Simulation summary

When the (100) face of orthorhombic InSr2As2 [Cmc21, no. 36] (thickness t = 6.5 Å) is calculated with DFT-HSE06 (remark: doubtful: this k-mesh is coarse for a metal), the work function is 3.27 eV.
When the (110) face of cubic InZnPd2 [Fm-3m, no. 225] (thickness t = 8.9 Å) is calculated with DFT (LDA), the work function is 4.97 eV.
We ran DFT-PBEsol on the (10-11) surface of Rh4Co [R-3m] (6.9 Å film) and found that its work function is 4.85 eV.
When a thin film exposing the (010) face of Zn2CuRh3 (thickness ≈ 13 Å, indexed as {110} in the underlying cubic cell, Ni substituted for the outermost Cu) is calculated with DFT-PBEsol, the work function is 5.06 eV.
When the (110) face of orthorhombic InTi [Pmma, no. 51] (thickness t = 10.2 Å) is calculated with r2SCAN+SOC, the work function is 3.97 eV.
When the (100) face of tetragonal Cu5Ni2Pt [I4/mmm, no. 139] (thickness t = 5.4 Å) is calculated with HISS (remark: doubtful), the work function is 4.52 eV.
When the (010) face of monoclinic Y6C2N [C2/m, no. 12] (thickness t = 7.1 Å) is calculated with r2SCAN+SOC, the work function is 2.92 eV.
We ran DFT-PBEsol on the (100) surface of CoCuAl [P21/m] (7.7 Å film) and found that its work function is 4.49 eV.
We ran DFT-r2SCAN on the (100) face of tetragonal PtCs3O4 [I4/mmm, no. 139] (thickness t = 16.8 Å) and found that its work function is 4.26 eV.
We ran DFT-PBEsol on the (0001) face of trigonal Sn2Sc6O [P-3m1, no. 164] (thickness t = 20.4 Å) and found that its work function is 3.83 eV.
We ran HSE12s on the (11-20) face of hexagonal IrRu [P-6m2, no. 187] (thickness t = 6.8 Å) and found that its work function is 4.65 eV.
We ran DFT (LDA) on the (101) face of tetragonal BiZr2O2 [I4/mmm, no. 139] (thickness t = 3.5 Å) and found that its work function is 3.45 eV.
When the (10-10) face of hexagonal ZnRuLa [P-62m, no. 189] (thickness t = 12.0 Å) is calculated with DFT-HSE06, the work function is 2.82 eV.
When the (010) surface of HfRhAs [Pnma] (7.8 Å film) is calculated with DFT-r2SCAN, the work function is 4.33 eV.
When the (100) face of monoclinic AlAg2Co3 [C2/m, no. 12] (thickness t = 16.2 Å) is calculated with DFT-r2SCAN (remark: doubtful: the cells may differ in a second way, such as a distortion that only some of them made, so their differences needn't come from the stated change), the work function is 3.92 eV.
When the (11-20) face of rhombohedral Nb2Ta2C3 [R-3m, no. 166] (thickness t = 7.8 Å) is calculated with DFT-r2SCAN, the work function is 3.71 eV.
We ran mBEEF on a thin film exposing the (10-10) face of AlYMg (film thickness ~9 Å) and found that its work function is 3.72 eV.
When the (100) surface of WV2IrO8 [Imm2] (9.8 Å film) is calculated with vdW-DF-C09, the work function is 5.14 eV.
When the (101) surface of Ti4IrCo [P4/mmm] (11.5 Å film) is calculated with DFT-PBEsol (remark: doubtful: the cell isn't fully relaxed), the work function is 3.29 eV.
When a 2D form of monoclinic HfSbSe4 [C2/m, no. 12] (1-layer-thick film) is calculated with DFT-r2SCAN (remark: doubtful), the work function is 5.72 eV.
When the (001) face of tetragonal Cr2V3 [I4/mmm, no. 139] (thickness t = 21.8 Å) is calculated with DFT-HSE06, the work function is 3.90 eV.
We ran DFT-HSE06 on the (110) face of monoclinic Sn6In5 [C2/m, no. 12] (thickness t = 5.4 Å) and found that its work function is 4.22 eV.
We ran r2SCAN+D3(BJ) on a 2D form of orthorhombic OsOF3 [Cmcm, no. 63] (1-layer-thick film) and found that its work function is 7.92 eV.
When a thin film exposing the (110) face of Au2ScMg (~9 Å thick, outermost Au replaced by Zn) is calculated with DFT (LDA), the work function is 4.03 eV.